DFT results

formula; case; method; remark; result
MoO2Cl2 adsorbed on hydroxylated bixbyite In2O3(111) with 3.4 × 10¹⁴ bridging OH per cm²; associative (non-dissociative) adsorption at 0.56 nm⁻²; r2SCAN+rVV10; a bond of the surface opens; "sum of the net atomic Bader charges over the adsorbate -0.43 e; adsorption-induced vacuum level shift 0.87 eV"
loss of Cl⁻ from FeCl2(CO)3 on gas-phase electron attachment to leave neutral FeCl(CO)3; -; r2SCAN-D4//ωB97X-D3(BJ); "not checked against measurements; a ground state's spin is unsure"; thermochemical onset at 0 K -1.61 eV
gas-phase dissociative ionization e⁻ + AlCl3(thf) → AlCl2(thf) + Cl⁺ + 2 e⁻; thf: tetrahydrofuran; PBE0-D3(BJ)//ωB97X-D3(BJ); not checked against measurements; thermochemical onset at 0 K 18.21 eV
gaseous ZnCl(OCH2CF3); name: chloro(2,2,2-trifluoroethoxo)zinc; r2SCAN-D4//ωB97X-D3(BJ); not checked against measurements; "VIE 10.13 eV; AIE 9.98 eV; adiabatic EA 1.20 eV; vertical detachment energy (VDE) of the anion 2.76 eV"